First-principles data

- orthorhombic CaPbO3: r2SCAN, of the electrons alone, at long wavelengths birefringence 0.045, optical refractive index 2.328
- pyrochlore La2Sn2O7: HSE06, of the electrons alone, at long wavelengths birefringence 0.000, optical refractive index 1.993
- α-Ga4GeO8 (C2/m): r2SCANh, of the electrons alone, at long wavelengths birefringence 0.072, optical refractive index 1.862
- Mg2GeO4 (Fd-3m): HSE06, of the electrons alone, at long wavelengths birefringence 0.000, optical refractive index 1.758; vs experimental value: refractive index 1.768 (spinel, at 589 nm)